polar orthorhombic hafnium(IV) oxide (space group Pca21), complex of an interstitial H atom and a Ta-on-Hf substitution, charge -1, spin 1/2, about C1 symmetry, nucleus: Hf with 7 O at 2.06 to 2.25 Å, 3.67 Å from the atom with the most spin
functional: r2SCAN on HSE06 geometries
remark: hardly checked against measurements for such a metal; the electron may be partly the host's own; the isotropic part lacks core polarization
isotropic component of the ¹⁷⁷Hf hyperfine tensor: 5.03 MHz
¹⁷⁷Hf anisotropic hyperfine parameter b (A∥ = a + 2b): 0.34 MHz

hafnium zirconate (HfZrO4) (space group Pc), S-on-O substitution, polar orthorhombic phase, Hf and Zr in alternate (001) planes, charge -1, spin 1/2, on the O site with 1 Hf and 2 Zr at a mean 2.11 Å, about C1 symmetry, nucleus: Hf with 7 O at 2.06 to 2.24 Å, 3.29 Å from the atom with the most spin
functional: PBEsol on HSE06 geometries
remark: hardly checked against measurements for such a metal; the isotropic part lacks core polarization
isotropic component of the ¹⁷⁷Hf hyperfine tensor: 14.9 MHz
¹⁷⁷Hf anisotropic hyperfine parameter b (A∥ = a + 2b): -0.98 MHz